Simulation summary

LaMgMnSi2 (I-4m2) was studied in r²SCAN, where its real part of the dielectric function at 633 nm equals 5.2 and its ε_2 at 633 nm equals 18. Within r²SCAN, Y₈CN₃S₄ (No. 166) is found to have a real part of the dielectric function at 633 nm of 1.7 and an ε_2 at 633 nm of 2.3. Ga₂BaSi₂ (No. 63) was studied in r²SCAN, where its real part of the dielectric function at 633 nm equals 22 and its ε_2 at 633 nm equals 19. Re₂NaO₂Cl₆ (No. 71) was studied in r²SCAN+rVV10, where its real part of the dielectric function at 633 nm equals 3.5 and its ε_2 at 633 nm equals 0.33. Within r²SCAN, ScLaAs₂ (No. 166) is found to have a real part of the dielectric function at 633 nm of 9.5 and an ε_2 at 633 nm of 10. Zr₃HfN (No. 8) was studied in r²SCAN, where its real part of the dielectric function at 633 nm equals 1.7 and its ε_2 at 633 nm equals 24. Within r²SCAN, Ag₃Ca₃Sb₂As (No. 189) is found to have a real part of the dielectric function at 633 nm of 17 and an ε_2 at 633 nm of 9.4. Y₈Ge₃PSe₄ (No. 166) was studied in r²SCAN, where its real part of the dielectric function at 633 nm equals 6.3 and its ε_2 at 633 nm equals 10. Y3HfAl8 (P3m1) was studied in r²SCAN, where its real part of the dielectric function at 633 nm equals 4.7 and its ε_2 at 633 nm equals 28. NiNbHfGe₂ (No. 12) was studied in r²SCAN, where its real part of the dielectric function at 633 nm equals 7.9 and its ε_2 at 633 nm equals 21. SrMg22Ga6 (Fm-3m) was studied in r²SCAN, where its real part of the dielectric function at 633 nm equals -18 and its ε_2 at 633 nm equals 27. Sn₂PO₄ (No. 5) was studied in r²SCAN+rVV10, where its real part of the dielectric function at 633 nm equals -0.09 and its ε_2 at 633 nm equals 0.54. Within r²SCAN+rVV10, Bi₂ZrBa (No. 166) is found to have a real part of the dielectric function at 633 nm of 5.0 and an ε_2 at 633 nm of 9.7. PtIr₃Sc₄ (No. 123) was studied in r²SCAN, where its real part of the dielectric function at 633 nm equals -7.9 and its ε_2 at 633 nm equals 11. Within r²SCAN, ScZn4Ga (P6/mmm) is found to have a real part of the dielectric function at 633 nm of -10 and an ε_2 at 633 nm of 23. Within r²SCAN, InMgY₂N (No. 123) is found to have a real part of the dielectric function at 633 nm of 8.0 and an ε_2 at 633 nm of 14. Within r²SCAN+rVV10, Bi₃Au₃Sr (No. 176) is found to have a real part of the dielectric function at 633 nm of 0.31 and an ε_2 at 633 nm of 29. Within r²SCAN, diiron silicide (Fe₂Si) (No. 189) is found to have a real part of the dielectric function at 633 nm of -4.8 and an ε_2 at 633 nm of 27. Within r²SCAN, Au₂Cu₃ (No. 71) is found to have a real part of the dielectric function at 633 nm of -10 and an ε_2 at 633 nm of 9.4. LiRhIn2 (Fm-3m) was studied in r²SCAN, where its real part of the dielectric function at 633 nm equals -0.48 and its ε_2 at 633 nm equals 8.9. Within r²SCAN, RhCa₂SrBa (No. 123) is found to have a real part of the dielectric function at 633 nm of -1.4 and an ε_2 at 633 nm of 11. Rh₂YSb (No. 11) was studied in r²SCAN, where its real part of the dielectric function at 633 nm equals 3.4 and its ε_2 at 633 nm equals 16. PdLa₂Si (No. 38) was studied in r²SCAN, where its real part of the dielectric function at 633 nm equals 0.22 and its ε_2 at 633 nm equals 16. Within r²SCAN, CrPtZn2 (Fm-3m) is found to have a real part of the dielectric function at 633 nm of -2.2 and an ε_2 at 633 nm of 19. Within r²SCAN, Al₃Zn₃Ag (No. 176) is found to have a real part of the dielectric function at 633 nm of -42 and an ε_2 at 633 nm of 22. Within r²SCAN, Ru₂Ca₂CAs₂ (No. 12) is found to have a real part of the dielectric function at 633 nm of 5.5 and an ε_2 at 633 nm of 15. Ni₁₂Sc₂P₇ (No. 174) was studied in r²SCAN, where its real part of the dielectric function at 633 nm equals 1.2 and its ε_2 at 633 nm equals 16. Within r²SCAN, ScInAl2 (P4/mmm) is found to have a real part of the dielectric function at 633 nm of 5.3 and an ε_2 at 633 nm of 41. Within r²SCAN, Zn₁₃La (No. 226) is found to have a real part of the dielectric function at 633 nm of -1.7 and an ε_2 at 633 nm of 40. Within r²SCAN, YAg2GeSe4 (Cm) is found to have a real part of the dielectric function at 633 nm of 7.9 and an ε_2 at 633 nm of 2.4. Within r²SCAN, Pd₈SbSe₂ (No. 12) is found to have a real part of the dielectric function at 633 nm of -6.2 and an ε_2 at 633 nm of 16. AuSb (Fm-3m) was studied in r²SCAN, where its real part of the dielectric function at 633 nm equals -23 and its ε_2 at 633 nm equals 18.